DFT results

Calculations on the oxidation of the Ge–H bond in the germanium cluster model Ge(GeH3)3-H by HO2⁻ in water (extra explicit H2O: 3, etchant: 1 mol/L, mechanism: one-step oxidation) with ωB97M-V/C-PCM//B3LYP-D4 (remark: this method missed its lab check; probably too high, as this functional overestimates saddles with a long O-O bond; ωB97M-V's barriers for Ge and SiGe are far above those from measured etch rates) yield a Δ‡G at 25 °C (greatest increase from the reactants or any preceding local minimum) of 135.3 kJ mol⁻¹ and a log10(k_Eyring/s⁻¹) per bond at 25 °C with 1 mol/L etchant of -10.9.
With r2SCAN-D4/SMD//B3LYP-D4, we obtain for the aqueous cleavage of the Si-Si bond of Si(SiH3)F2-SiH3 (a cluster model of silicon) by water (helped by F⁻) (3 further explicit waters, etchant at 1 mol/L, associative path) (remark: this method missed its lab check) a Gibbs free energy of activation ΔG‡ at 25 °C for the greatest climb from the reactants or any previously reached minimum (whether or not on the path) of 62.7 kJ mol⁻¹ and a log10(k_Eyring/s⁻¹) per bond at 25 °C with 1 mol/L etchant of 1.8.
Calculations on the aqueous-phase H3PO4 attack that cleaves the Hf–O bond of the Hf-silicate model cluster Hf(OH)3-OSi(OH)3 (microsolvated by 3 additional H2O, etchant at 1 M, associative route (new group binds the metal first), not the lowest identified) with LC-ωPBE-D3(BJ)/SMD//B3LYP-D4 (remark: this method missed its lab check; the metal has fewer neighbors than in many solids, so may react far more easily than its film; the metal may hold too few waters; ωB97M-V's barriers on metals are below measured ones; forms with a further bridge, which can be much lower, were left out) yield a Δ‡G at 25 °C (greatest increase from the reactants or any preceding local minimum) of 60.1 kJ mol⁻¹.
Calculations on the aqueous cleavage of the Al-N bond of [Al(OH)3-NH2]⁻ (a cluster model of AlN in an alkali) by water (hydrolysis in pure H₂O, 3 explicit waters in addition to the reactants) with LC-ωPBE-D3(BJ)/SMD//B3LYP-D4 (remark: this method missed its lab check; the metal has fewer neighbors than in many solids, so may react far more easily than its film; the metal may hold too few waters; ωB97M-V's barriers on metals are below measured ones) yield a Δ‡G at 25 °C (greatest increase from the reactants or any preceding local minimum) of 8.0 kJ mol⁻¹ and a base-10 logarithm of the per-bond Eyring rate (s⁻¹) in neat water at 25 °C of 11.4.
Calculations on the aqueous cleavage of the Si-C bond of Si(OH)3-CH2OH (a cluster model of a low-k film, as made or after a plasma) by HF (microsolvated by 3 extra waters, 1 mol/L etchant, associative route) with LC-ωPBE-D3(BJ)/SMD//B3LYP-D4 (remark: this method missed its lab check) yield a Δ‡G at 25 °C (greatest increase from the reactants or any preceding local minimum) of 153.7 kJ mol⁻¹ and a log10(k_Eyring/s⁻¹) per bond at 25 °C with 1 mol/L etchant of -14.1.
Calculations on the aqueous cleavage of the Si-F bond of SiH2(SiH3)-F (a cluster model of silicon after a halogen's etch) by water (helped by HF) (3 further explicit waters, etchant at 1 mol/L, associative path) with LC-ωPBE-D3(BJ)/SMD//B3LYP-D4 (remark: this method missed its lab check) yield a Δ‡G at 25 °C (greatest increase from the reactants or any preceding local minimum) of 56.8 kJ mol⁻¹ and a log10(k_Eyring/s⁻¹) per bond at 25 °C with 1 mol/L etchant of 2.8.
With LC-ωPBE-D3(BJ)/SMD//B3LYP-D4, we obtain for the aqueous cleavage of the Si-Si bond of Si(OH)3-SiH3 (a cluster model of silicon) by water (6 further explicit waters, in pure water, an alternative to the lowest path found, associative path) (remark: this method missed its lab check) a Δ‡G at 25 °C (greatest increase from the reactants or any preceding local minimum) of 103.0 kJ mol⁻¹.
Calculations on HF2⁻-induced Si–C bond scission in SiF3–CH3 (low-k OSG cluster model) in aqueous solution (1 further explicit water, etchant at 1 mol/L, associative path) with ωB97M-V/SMD//B3LYP-D4 (remark: this method missed its lab check; B3LYP-D4 and ωB97M-V disagree, so the saddle may be misplaced; with so few waters the separated reactants lie too high, so the etchant seems too reactive) yield a Δ‡G at 25 °C (greatest increase from the reactants or any preceding local minimum) of 120.5 kJ mol⁻¹, a log10(k_Eyring/s⁻¹) per bond at 25 °C with 1 mol/L etchant of -8.3 and a log10 k_Eyring (second order, per bond, k in L mol⁻¹ s⁻¹, dilute limit, 25 °C) of -8.3.
Calculations on the aqueous-phase oxidation of SiH2(SiH3)-SiH3 (a model cluster for silicon) by HO2⁻ at the Si-Si bond (explicit solvation by 3 extra H2O, etchant conc. 1 M, nonconcerted oxidation, alternate mechanism to the lowest found) with LC-ωPBE-D3(BJ)/SMD//B3LYP-D4 (remark: this method missed its lab check) yield a Δ‡G at 25 °C (greatest increase from the reactants or any preceding local minimum) of 86.7 kJ mol⁻¹.
Calculations on the aqueous cleavage of the Si-O bond of Si(OH)3-OAs(OH)2 (a cluster model of arsenic-doped oxide) by F⁻ (microsolvated by 3 extra waters, 1 mol/L etchant, associative route) with r2SCAN-D4/SMD//B3LYP-D4 (remark: this method missed its lab check) yield a Δ‡G at 25 °C (greatest increase from the reactants or any preceding local minimum) of 34.0 kJ mol⁻¹ and a log10(k_Eyring/s⁻¹) per bond at 25 °C with 1 mol/L etchant of 6.8.
Calculations on the aqueous cleavage of the B-O bond of [B(OH)F2-OSiH3]⁻ (a cluster model of borosilicate glass) by HF with H3O⁺ (3 further explicit waters, etchant at 1 mol/L, its parts already together, dissociative path) with PBE0-D3(BJ)/SMD//B3LYP-D4 (remark: this method missed its lab check) yield a Δ‡G at 25 °C (greatest increase from the reactants or any preceding local minimum) of 47.6 kJ mol⁻¹ and a log10 of the reaction rate per bond in 1/s from the Eyring equation at 25 °C with the preassociated etchant complex at 1 M of 4.5.
With LC-ωPBE-D3(BJ)/SMD//B3LYP-D4, we obtain for attack by HF(aq) on the SiON model cluster Si(OSiH3)3-NHSiH3 with rupture of the Si–N bond (microsolvated by 3 extra waters, 1 mol/L etchant, associative route) (remark: this method missed its lab check; ωB97M-V's Si-N barriers are far below those from measured etch rates) a Δ‡G at 25 °C (greatest increase from the reactants or any preceding local minimum) of 59.8 kJ mol⁻¹ and a log10(k_Eyring/s⁻¹) per bond at 25 °C with 1 mol/L etchant of 2.3.